DFT results

We ran r2SCAN+rVV10 on the (11-20) surface of K2PtC2 (P-3m1) (10.4 Å film) and found that its ionization potential (IP) is 2.3 eV.

We ran revPBE on the (100) surface of gallium aluminum phosphide Ga₄AlP₅ (#44) (5.8 Å thick layer) and found that its ionization potential (IP) is 5.4 eV.

We ran PBEsol+D3(BJ) on a sheet of 2H-SnS2 (P-3m1) (2 layers) and found that its ionization potential (IP) is 6.6 eV. As measured, SnS2 (P-3m1) has an ionisation energy of 6.44 eV (single crystal, 300 K, slight surface contamination, possible band bending, XPS).

When the (010) surface of indium gallium arsenide In₂Ga₃As₅ (#8) (4.1 Å thick layer) is calculated with HSE06 hybrid DFT, the ionization potential (IP) is 5.6 eV.